Simulation summary

Sr2LaW2N6 (I4/mmm), temperature: 300
functional: Boltzmann equation in r2SCAN
average phonon linewidth-to-frequency ratio at 300 K from the Boltzmann transport equation with r2SCAN: 1.29 %
coherence fraction κ_C/(κ_P + κ_C) at 300 K from r2SCAN BTE calculations: 2.48 %